When the band of the antisymmetric deformation of CH3 bonded to C (mixed with the scissor of CH2 bonded to C and N; antisymmetric deformation of CH3 bonded to N; 7 modes per cell) at the reacting site after the step Si-H* + Hf(NEtMe)4 → Si-Hf(NEtMe)3* + HNEtMe on H-terminated Si(100)-(2×1) (one H per dimer atom) (simulation cell of 1.2 nm²) is calculated with rev-vdW-DF2 (remark: the product may have lower forms), the intensity-weighted mean harmonic frequency is 1429 1/cm.
When the band of the C-C stretch of CH2 bonded to C and Si (mixed with the C-C stretch of CH3 bonded to C; skeletal bend at Si bonded to C and three O; the higher in wavenumber of 2 such; one mode per cell) at the reacting site after the step O-H* + Si(nPr)(OMe)3 → O-Si(nPr)(OMe)2* + MeOH on hydroxylated (101) face of α-cristobalite SiO2 with 4.9 OH nm⁻² present as single silanols (simulation cell of 1.6 nm²) is calculated with rev-vdW-DF2 (remark: such values missed their lab check in r2SCAN+rVV10; the product may have lower forms), the harmonic frequency is 1052 1/cm.